Relaxed structures from a DFT study of B2H6 adsorbed on bare Ti(0001)

They can include metastable forms and reference structures, such as a clean host or a free molecule. Learned potentials proposed many of the starting structures, and made any amorphous part.

A slab (B2H6Ti64, net moment 5.2 μB), relaxed in r2SCAN+rVV10 with the first 32 atoms held:
72
Lattice="11.7103 0 0 -5.8552 10.1414 0 0 0 28" pbc="T T F"
Ti 0 1.69 5
Ti 2.928 1.69 5
Ti 5.855 1.69 5
Ti 8.783 1.69 5
Ti -1.464 4.226 5
Ti 1.464 4.226 5
Ti 4.391 4.226 5
Ti 7.319 4.226 5
Ti -2.928 6.761 5
Ti 0 6.761 5
Ti 2.928 6.761 5
Ti 5.855 6.761 5
Ti -4.391 9.296 5
Ti -1.464 9.296 5
Ti 1.464 9.296 5
Ti 4.391 9.296 5
Ti 1.464 0.845 7.313
Ti 4.391 0.845 7.313
Ti 7.319 0.845 7.313
Ti 10.246 0.845 7.313
Ti 0 3.381 7.313
Ti 2.928 3.381 7.313
Ti 5.855 3.381 7.313
Ti 8.783 3.381 7.313
Ti -1.464 5.916 7.313
Ti 1.464 5.916 7.313
Ti 4.391 5.916 7.313
Ti 7.319 5.916 7.313
Ti -2.928 8.451 7.313
Ti 0 8.451 7.313
Ti 2.928 8.451 7.313
Ti 5.855 8.451 7.313
Ti -0.024 1.649 9.743
Ti 2.946 1.673 9.663
Ti 4.426 4.229 9.746
Ti -1.461 4.252 9.711
Ti 7.291 4.285 9.719
Ti -1.422 9.229 9.75
Ti 8.839 1.658 9.795
Ti 5.917 1.752 9.756
Ti 1.464 4.185 9.754
Ti 0.049 6.73 9.816
Ti 2.868 6.7 9.82
Ti -2.96 6.782 9.753
Ti 5.827 6.814 9.774
Ti 1.419 9.31 9.759
Ti 4.365 9.331 9.806
Ti -4.363 9.362 9.798
Ti 4.423 0.831 11.862
Ti 8.712 3.411 11.869
Ti -1.52 5.936 11.923
Ti 7.286 5.958 11.947
Ti 2.893 8.431 11.942
Ti 7.332 0.818 11.963
Ti -0.139 3.301 12.008
Ti 3.012 3.349 11.951
Ti 5.9 3.405 11.973
Ti 4.395 5.915 11.956
Ti 0.045 8.391 12.003
Ti -2.91 8.486 11.963
Ti 5.883 8.529 11.969
Ti 1.516 1.052 12.119
Ti 1.4 5.68 12.127
Ti 10.303 0.925 12.17
H 3.136 1.68 12.947
H 10.034 2.7 12.977
H 0.522 4.25 13.537
B 1.332 3.2 13.581
B 0.3 1.751 13.83
H 1.142 0.822 13.978
H 2.284 3.442 14.292
H -0.536 1.645 14.693

A slab (B2H6Ti64, net moment 4.5 μB), relaxed in r2SCAN+rVV10 with the first 32 atoms held:
72
Lattice="11.7103 0 0 -5.8552 10.1414 0 0 0 28" pbc="T T F"
Ti 0 1.69 5
Ti 2.928 1.69 5
Ti 5.855 1.69 5
Ti 8.783 1.69 5
Ti -1.464 4.226 5
Ti 1.464 4.226 5
Ti 4.391 4.226 5
Ti 7.319 4.226 5
Ti -2.928 6.761 5
Ti 0 6.761 5
Ti 2.928 6.761 5
Ti 5.855 6.761 5
Ti -4.391 9.296 5
Ti -1.464 9.296 5
Ti 1.464 9.296 5
Ti 4.391 9.296 5
Ti 1.464 0.845 7.313
Ti 4.391 0.845 7.313
Ti 7.319 0.845 7.313
Ti 10.246 0.845 7.313
Ti 0 3.381 7.313
Ti 2.928 3.381 7.313
Ti 5.855 3.381 7.313
Ti 8.783 3.381 7.313
Ti -1.464 5.916 7.313
Ti 1.464 5.916 7.313
Ti 4.391 5.916 7.313
Ti 7.319 5.916 7.313
Ti -2.928 8.451 7.313
Ti 0 8.451 7.313
Ti 2.928 8.451 7.313
Ti 5.855 8.451 7.313
Ti 0.095 1.706 9.718
Ti 8.713 1.723 9.716
Ti 4.388 4.239 9.743
Ti 5.911 6.796 9.727
Ti 4.391 9.171 9.72
Ti 2.945 1.655 9.759
Ti 5.83 1.692 9.756
Ti -1.446 4.144 9.802
Ti 1.42 4.24 9.796
Ti 7.31 4.255 9.769
Ti -2.899 6.713 9.752
Ti -0.012 6.755 9.765
Ti 2.87 6.785 9.802
Ti -4.458 9.293 9.789
Ti -1.444 9.326 9.769
Ti 1.519 9.304 9.781
Ti 10.253 0.809 11.779
Ti 2.92 3.389 11.917
Ti 5.846 3.388 11.944
Ti 4.442 5.978 11.92
Ti -2.928 8.432 11.903
Ti 0.025 8.43 11.947
Ti 1.544 0.819 12.027
Ti 4.402 0.857 11.994
Ti 7.266 0.86 11.952
Ti 8.737 3.391 11.976
Ti -1.443 5.854 11.965
Ti 1.449 5.908 11.996
Ti 7.283 5.981 11.98
Ti -0.029 3.255 12.06
Ti 2.95 8.561 12.092
Ti 5.794 8.51 12.171
H 5.857 6.755 13.019
H -0.964 1.817 13.395
B -0.221 0.731 13.585
B 4.508 9.498 13.827
H 0.881 0.98 14.064
H 5.221 8.515 14.069
H 3.459 9.394 14.431
H 10.912 0.25 14.685

A slab (B2H6Ti64, net moment 4.7 μB), relaxed in r2SCAN+rVV10 with the first 32 atoms held:
72
Lattice="11.7103 0 0 -5.8552 10.1414 0 0 0 28" pbc="T T F"
Ti 0 1.69 5
Ti 2.928 1.69 5
Ti 5.855 1.69 5
Ti 8.783 1.69 5
Ti -1.464 4.226 5
Ti 1.464 4.226 5
Ti 4.391 4.226 5
Ti 7.319 4.226 5
Ti -2.928 6.761 5
Ti 0 6.761 5
Ti 2.928 6.761 5
Ti 5.855 6.761 5
Ti -4.391 9.296 5
Ti -1.464 9.296 5
Ti 1.464 9.296 5
Ti 4.391 9.296 5
Ti 1.464 0.845 7.313
Ti 4.391 0.845 7.313
Ti 7.319 0.845 7.313
Ti 10.246 0.845 7.313
Ti 0 3.381 7.313
Ti 2.928 3.381 7.313
Ti 5.855 3.381 7.313
Ti 8.783 3.381 7.313
Ti -1.464 5.916 7.313
Ti 1.464 5.916 7.313
Ti 4.391 5.916 7.313
Ti 7.319 5.916 7.313
Ti -2.928 8.451 7.313
Ti 0 8.451 7.313
Ti 2.928 8.451 7.313
Ti 5.855 8.451 7.313
Ti 2.936 1.583 9.748
Ti -1.503 4.204 9.73
Ti 1.414 4.238 9.717
Ti 4.45 4.251 9.714
Ti -2.926 6.768 9.719
Ti 0.067 1.665 9.784
Ti 5.803 1.701 9.796
Ti 8.782 1.721 9.777
Ti 7.328 4.228 9.765
Ti 0.039 6.739 9.79
Ti 2.893 6.705 9.801
Ti 5.882 6.806 9.766
Ti 4.362 9.246 9.754
Ti -1.39 9.308 9.778
Ti 1.491 9.293 9.758
Ti -4.433 9.365 9.79
Ti 2.954 3.356 11.84
Ti 7.287 0.824 11.945
Ti 10.273 0.827 11.911
Ti -1.486 5.916 11.907
Ti 4.432 5.934 11.945
Ti 7.332 5.941 11.942
Ti -2.931 8.48 11.884
Ti -0.107 3.387 11.953
Ti 5.885 3.4 11.962
Ti 8.754 3.393 11.99
Ti 0.038 8.418 11.972
Ti 2.913 8.409 11.977
Ti 5.867 8.516 11.975
Ti 4.328 0.877 12.093
Ti 1.484 5.785 12.066
Ti 1.551 0.985 12.238
H -2.891 9.995 12.976
H 2.389 4.436 13.388
B 1.577 3.387 13.56
H 0.438 3.709 13.913
B 2.626 2.01 14.003
H 1.825 1.088 14.224
H 3.578 1.945 14.736
H 2.013 2.999 14.732

A slab (B2H6Ti64, net moment 5.1 μB), relaxed in r2SCAN+rVV10 with the first 32 atoms held:
72
Lattice="11.7103 0 0 -5.8552 10.1414 0 0 0 28" pbc="T T F"
Ti 0 1.69 5
Ti 2.928 1.69 5
Ti 5.855 1.69 5
Ti 8.783 1.69 5
Ti -1.464 4.226 5
Ti 1.464 4.226 5
Ti 4.391 4.226 5
Ti 7.319 4.226 5
Ti -2.928 6.761 5
Ti 0 6.761 5
Ti 2.928 6.761 5
Ti 5.855 6.761 5
Ti -4.391 9.296 5
Ti -1.464 9.296 5
Ti 1.464 9.296 5
Ti 4.391 9.296 5
Ti 1.464 0.845 7.313
Ti 4.391 0.845 7.313
Ti 7.319 0.845 7.313
Ti 10.246 0.845 7.313
Ti 0 3.381 7.313
Ti 2.928 3.381 7.313
Ti 5.855 3.381 7.313
Ti 8.783 3.381 7.313
Ti -1.464 5.916 7.313
Ti 1.464 5.916 7.313
Ti 4.391 5.916 7.313
Ti 7.319 5.916 7.313
Ti -2.928 8.451 7.313
Ti 0 8.451 7.313
Ti 2.928 8.451 7.313
Ti 5.855 8.451 7.313
Ti 0.002 6.744 9.749
Ti -4.402 9.313 9.732
Ti -1.477 9.284 9.734
Ti 0.045 1.674 9.763
Ti 2.939 1.703 9.769
Ti 5.85 1.673 9.754
Ti 8.779 1.701 9.762
Ti -1.468 4.205 9.758
Ti 1.475 4.235 9.775
Ti 4.38 4.223 9.77
Ti 7.325 4.226 9.768
Ti -2.942 6.777 9.759
Ti 2.907 6.771 9.766
Ti 5.867 6.78 9.798
Ti 1.473 9.31 9.772
Ti 4.402 9.264 9.751
Ti 10.254 0.842 11.908
Ti 5.842 3.369 11.938
Ti -1.473 5.912 11.934
Ti 4.369 5.918 11.95
Ti -0.002 8.434 11.93
Ti 4.411 0.808 11.987
Ti 7.323 0.854 11.966
Ti 0.011 3.369 11.959
Ti 2.898 3.361 12.009
Ti 8.784 3.383 11.969
Ti 1.454 5.924 11.972
Ti 7.323 5.89 11.983
Ti -2.955 8.432 12.021
Ti 2.945 8.452 11.964
Ti 5.909 8.511 12.023
Ti 1.509 0.859 12.079
H 1.392 2.576 13.042
H 3.013 1.137 13.318
H -4.31 7.923 13.278
H -1.783 9.438 13.266
B -4.344 9.228 13.659
B -2.849 10.023 13.844
H -5.171 9.174 14.539
H 3.405 0.126 14.949

A slab (B2H6Ti64, net moment 3.3 μB), relaxed in r2SCAN+rVV10 with the first 32 atoms held:
72
Lattice="11.7103 0 0 -5.8552 10.1414 0 0 0 28" pbc="T T F"
Ti 0 1.69 5
Ti 2.928 1.69 5
Ti 5.855 1.69 5
Ti 8.783 1.69 5
Ti -1.464 4.226 5
Ti 1.464 4.226 5
Ti 4.391 4.226 5
Ti 7.319 4.226 5
Ti -2.928 6.761 5
Ti 0 6.761 5
Ti 2.928 6.761 5
Ti 5.855 6.761 5
Ti -4.391 9.296 5
Ti -1.464 9.296 5
Ti 1.464 9.296 5
Ti 4.391 9.296 5
Ti 1.464 0.845 7.313
Ti 4.391 0.845 7.313
Ti 7.319 0.845 7.313
Ti 10.246 0.845 7.313
Ti 0 3.381 7.313
Ti 2.928 3.381 7.313
Ti 5.855 3.381 7.313
Ti 8.783 3.381 7.313
Ti -1.464 5.916 7.313
Ti 1.464 5.916 7.313
Ti 4.391 5.916 7.313
Ti 7.319 5.916 7.313
Ti -2.928 8.451 7.313
Ti 0 8.451 7.313
Ti 2.928 8.451 7.313
Ti 5.855 8.451 7.313
Ti -1.546 4.274 9.616
Ti -0.005 1.576 9.703
Ti 1.559 4.288 9.703
Ti 5.824 6.779 9.736
Ti 2.864 1.728 9.775
Ti 5.902 1.714 9.772
Ti 8.88 1.699 9.823
Ti 4.428 4.177 9.761
Ti 7.295 4.212 9.759
Ti 0.044 6.676 9.82
Ti -2.929 6.79 9.756
Ti 2.867 6.76 9.826
Ti -1.461 9.246 9.772
Ti -4.33 9.29 9.76
Ti 1.443 9.311 9.762
Ti 4.362 9.35 9.825
Ti -0.017 3.391 11.725
Ti 4.396 0.844 11.897
Ti 8.813 3.439 11.947
Ti -1.497 5.866 11.939
Ti 4.382 5.895 11.922
Ti 7.294 5.931 11.919
Ti 5.87 8.47 11.922
Ti 1.428 0.821 12.013
Ti 7.383 0.856 11.971
Ti 2.928 3.427 12.015
Ti 5.863 3.374 12.006
Ti -2.917 8.448 12.005
Ti 0.025 8.395 11.971
Ti 2.909 8.463 11.984
Ti 10.339 0.955 12.227
Ti 1.413 5.782 12.227
H -1.389 4.193 12.898
B 0.326 2.116 13.694
B 1.25 3.726 13.695
H 1.126 1.208 13.967
H 2.438 3.493 13.966
H -0.782 1.839 14.177
H 0.93 4.82 14.18
H 0.706 2.967 14.665

A slab (B2H6Ti64, net moment 10.3 μB), relaxed in rev-vdW-DF2 with the first 32 atoms held:
72
Lattice="11.6682 0 0 -5.8341 10.1049 0 0 0 27.8992" pbc="T T F"
Ti 0 1.684 4.982
Ti 2.917 1.684 4.982
Ti 5.834 1.684 4.982
Ti 8.751 1.684 4.982
Ti -1.459 4.211 4.982
Ti 1.459 4.211 4.982
Ti 4.375 4.211 4.982
Ti 7.293 4.211 4.982
Ti -2.917 6.737 4.982
Ti 0 6.737 4.982
Ti 2.917 6.737 4.982
Ti 5.834 6.737 4.982
Ti -4.375 9.262 4.982
Ti -1.459 9.262 4.982
Ti 1.459 9.262 4.982
Ti 4.375 9.262 4.982
Ti 1.459 0.842 7.287
Ti 4.375 0.842 7.287
Ti 7.293 0.842 7.287
Ti 10.209 0.842 7.287
Ti 0 3.369 7.287
Ti 2.918 3.369 7.287
Ti 5.834 3.369 7.287
Ti 8.751 3.369 7.287
Ti -1.459 5.895 7.287
Ti 1.459 5.895 7.287
Ti 4.375 5.895 7.287
Ti 7.293 5.895 7.287
Ti -2.917 8.421 7.287
Ti 0 8.421 7.287
Ti 2.918 8.421 7.287
Ti 5.834 8.421 7.287
Ti 8.745 1.7 9.629
Ti -1.45 4.173 9.642
Ti 2.907 1.598 9.658
Ti 0.037 1.719 9.687
Ti 5.771 1.722 9.687
Ti 1.405 4.224 9.672
Ti 4.402 4.223 9.667
Ti 7.259 4.19 9.655
Ti -2.918 6.664 9.666
Ti 2.911 6.723 9.665
Ti -0.027 6.79 9.706
Ti 5.868 6.792 9.707
Ti 1.448 9.218 9.684
Ti 4.365 9.229 9.674
Ti -4.454 9.32 9.668
Ti -1.377 9.288 9.672
Ti 7.305 0.839 11.769
Ti 10.191 0.839 11.785
Ti 2.918 3.344 11.765
Ti 8.745 3.383 11.803
Ti -1.417 5.845 11.823
Ti 1.481 5.906 11.835
Ti 4.375 5.902 11.818
Ti -2.935 8.386 11.8
Ti 2.923 8.41 11.844
Ti 0.001 3.402 11.873
Ti 5.834 3.385 11.866
Ti 7.281 5.881 11.854
Ti 5.863 8.454 11.912
Ti 4.396 0.808 12.002
Ti 1.446 0.871 11.998
Ti -0.003 8.473 11.993
H -4.322 7.536 12.896
H 2.97 1.33 13.181
H -1.574 7.969 13.166
H -0.486 9.825 13.376
B -2.996 10.084 13.417
B -1.604 9.208 13.782
H 1.704 0.019 13.93
H -1.324 8.879 14.909

A slab (B2H6Ti64, net moment 3.5 μB), relaxed in vdW-DF2 with the first 32 atoms held:
72
Lattice="11.8977 0 0 -5.9488 10.3037 0 0 0 28.448" pbc="T T F"
Ti 0 1.717 5.08
Ti 2.975 1.717 5.08
Ti 5.949 1.717 5.08
Ti 8.924 1.717 5.08
Ti -1.487 4.294 5.08
Ti 1.487 4.294 5.08
Ti 4.461 4.294 5.08
Ti 7.436 4.294 5.08
Ti -2.975 6.869 5.08
Ti 0 6.869 5.08
Ti 2.975 6.869 5.08
Ti 5.949 6.869 5.08
Ti -4.461 9.445 5.08
Ti -1.487 9.445 5.08
Ti 1.487 9.445 5.08
Ti 4.461 9.445 5.08
Ti 1.487 0.859 7.43
Ti 4.461 0.859 7.43
Ti 7.436 0.859 7.43
Ti 10.41 0.859 7.43
Ti 0 3.435 7.43
Ti 2.975 3.435 7.43
Ti 5.949 3.435 7.43
Ti 8.924 3.435 7.43
Ti -1.487 6.011 7.43
Ti 1.487 6.011 7.43
Ti 4.461 6.011 7.43
Ti 7.436 6.011 7.43
Ti -2.975 8.586 7.43
Ti 0 8.586 7.43
Ti 2.975 8.586 7.43
Ti 5.949 8.586 7.43
Ti 8.93 1.735 9.818
Ti -1.49 4.25 9.818
Ti 7.431 4.289 9.844
Ti 4.438 9.429 9.848
Ti 0.036 1.72 9.88
Ti 2.953 1.665 9.86
Ti 5.918 1.745 9.865
Ti 1.443 4.32 9.855
Ti 4.483 4.293 9.852
Ti -2.986 6.842 9.878
Ti 0.006 6.917 9.882
Ti 2.97 6.854 9.856
Ti 5.964 6.892 9.886
Ti -1.442 9.441 9.89
Ti 1.453 9.419 9.884
Ti -4.505 9.493 9.881
Ti 10.397 0.841 12.029
Ti 7.475 0.871 12.008
Ti 2.968 3.444 12.008
Ti 8.921 3.442 12.043
Ti -1.438 5.942 12.019
Ti 0.004 3.454 12.073
Ti 5.966 3.452 12.075
Ti 1.504 6.022 12.083
Ti 4.448 6 12.055
Ti 7.42 6.003 12.095
Ti -3.002 8.568 12.111
Ti 2.971 8.569 12.065
Ti 5.949 8.595 12.099
Ti 1.489 0.884 12.249
Ti 4.487 0.855 12.195
Ti -0.012 8.599 12.223
H 7.426 7.685 13.143
H 3.088 1.344 13.479
H -1.584 8.27 13.537
H -0.505 10.021 13.626
B 2.963 0.057 13.724
B -1.584 9.472 14.108
H 1.874 0.025 14.274
H -1.311 9.216 15.244

A slab (B2H6Ti64, net moment 5.8 μB), relaxed in RPBE with the first 32 atoms held:
72
Lattice="11.8731 0 0 -5.9366 10.2824 0 0 0 28.3892" pbc="T T F"
Ti 0 1.714 5.07
Ti 2.969 1.714 5.07
Ti 5.936 1.714 5.07
Ti 8.905 1.714 5.07
Ti -1.484 4.285 5.07
Ti 1.484 4.285 5.07
Ti 4.452 4.285 5.07
Ti 7.421 4.285 5.07
Ti -2.969 6.855 5.07
Ti 0 6.855 5.07
Ti 2.969 6.855 5.07
Ti 5.936 6.855 5.07
Ti -4.452 9.425 5.07
Ti -1.484 9.425 5.07
Ti 1.484 9.425 5.07
Ti 4.452 9.425 5.07
Ti 1.484 0.857 7.415
Ti 4.452 0.857 7.415
Ti 7.421 0.857 7.415
Ti 10.388 0.857 7.415
Ti 0 3.428 7.415
Ti 2.969 3.428 7.415
Ti 5.936 3.428 7.415
Ti 8.905 3.428 7.415
Ti -1.484 5.998 7.415
Ti 1.484 5.998 7.415
Ti 4.452 5.998 7.415
Ti 7.421 5.998 7.415
Ti -2.969 8.569 7.415
Ti 0 8.569 7.415
Ti 2.969 8.569 7.415
Ti 5.936 8.569 7.415
Ti 2.964 1.664 9.817
Ti 8.906 1.722 9.832
Ti -1.476 4.258 9.828
Ti 4.472 4.289 9.839
Ti 2.975 6.84 9.844
Ti -1.444 9.421 9.841
Ti 0.044 1.716 9.863
Ti 5.909 1.72 9.862
Ti 1.46 4.3 9.855
Ti 7.417 4.282 9.855
Ti -2.975 6.819 9.851
Ti -0.002 6.895 9.876
Ti 5.961 6.874 9.868
Ti 1.465 9.403 9.875
Ti 4.452 9.404 9.856
Ti -4.484 9.463 9.854
Ti 7.444 0.871 12.031
Ti 10.39 0.855 12.023
Ti 2.977 3.41 12.003
Ti 8.91 3.434 12.042
Ti -1.465 5.959 12.035
Ti 4.451 5.995 12.043
Ti -0.002 3.44 12.063
Ti 5.936 3.429 12.058
Ti 1.502 6.02 12.057
Ti 7.412 6.014 12.091
Ti -2.976 8.539 12.084
Ti 2.969 8.547 12.054
Ti 5.97 8.563 12.095
Ti 4.454 0.824 12.187
Ti 1.513 0.87 12.188
Ti -0.033 8.602 12.181
H 7.439 7.677 13.14
H 3.048 1.362 13.395
H -1.569 8.174 13.452
H -0.471 10.03 13.559
B 2.936 0.022 13.673
B -1.585 9.437 14.021
H 1.851 0.062 14.265
H -1.271 9.145 15.153
